Simulation summary

As measured, ZrO2 (monoclinic, P21/c) has a mean surface energy of 1.9 J/m² (surface enthalpy, derived from calorimetric data). According to SevenNet-0 (machine-learned potential), a (110)-oriented anatase-type zirconia surface (4.2 Å film) has a surface energy of 1.60 J/m2.